Calculated properties

one NO molecule on free-standing monolayer h-BN with a triangular nine-atom hole (six B and three N) whose 9 rim atoms each carry one H, in its physisorption well on the way out by r2SCAN+rVV10 → minimum distance between O of the molecule and H of the sheet 2.65 Å, N-O bond length in the molecule 1.161 Å, maximum atomic displacement in the sheet 0.07 Å, net spin magnetisation 1 Bohr magnetons